Crystal	Space group	Case	Method	Remark	Result	expt.
AuNiIn	F-43m	in the AuAgIn lattice	LDA	-	density of states within about 0.2 eV of the Fermi level 0.762 states/eV per atom; mean Fermi velocity 5.600 10⁵ m/s; largest spin moment on one atom 0.000 μB	-
corundum-type V2O3	-	-	r2SCAN	-	density of states within about 0.2 eV of the Fermi level 0.504 states/eV per atom; spin polarisation near the Fermi level 100 %; largest spin moment on one atom 1.660 μB	ordered moment 1.2 μB (for V)
CrGeS2	R-3m	-	r2SCAN	not the ground state	density of states within about 0.2 eV of the Fermi level 0.475 states/eV per atom; mean Fermi velocity 3.675 10⁵ m/s; spin polarisation near the Fermi level 68.09 %; largest spin moment on one atom 2.788 μB	-
LaPd2Ga	R-3m	in the LaNi2Ga lattice	HSE06	-	density of states within about 0.2 eV of the Fermi level 0.433 states/eV per atom; mean Fermi velocity 6.311 10⁵ m/s	-
Zr4PtGe	I422	-	r2SCAN	-	density of states within about 0.2 eV of the Fermi level 1.022 states/eV per atom; Drude plasma energy (mean over directions) 3.034 eV; Drude plasma energy (in the basal plane) 2.900 eV; Drude plasma energy (along c) 3.286 eV; resistivity times mean free path, ρλ (mean over directions) 16.29 10⁻¹⁶ Ω m²; resistivity times mean free path, ρλ (in the basal plane) 16.70 10⁻¹⁶ Ω m²	-
Co7Al	Fm-3m	+0.75% axial strain in the [001] direction	r2SCAN	-	density of states within about 0.2 eV of the Fermi level 0.667 states/eV per atom; spin polarisation near the Fermi level -63.38 %; largest spin moment on one atom 1.916 μB; energy relative to the unstrained cell 0.084 meV/atom; uniaxial stress, positive in tension 0.424 GPa	-
WPtRh	P4/nmm	on the lattice of WPtCu	r2SCAN	-	density of states within about 0.2 eV of the Fermi level 1.090 states/eV per atom	-
La2Sc2Sn2N	I4/mmm	-	r2SCAN	-	density of states within about 0.2 eV of the Fermi level 0.889 states/eV per atom	-
A15 Zr3Au	Pm-3n	-	optB88-vdW	-	density of states within about 0.2 eV of the Fermi level 1.077 states/eV per atom	-
WRh4	I4/m	-	WC	-	density of states within about 0.2 eV of the Fermi level 1.202 states/eV per atom	-
Y2CuAu	Fm-3m	in the Y2CuGa lattice	LDA	-	density of states within about 0.2 eV of the Fermi level 0.594 states/eV per atom; mean Fermi velocity 4.606 10⁵ m/s	-
Hf2RhCu3	P4mm	-	r2SCAN+rVV10	-	density of states within about 0.2 eV of the Fermi level 0.462 states/eV per atom	-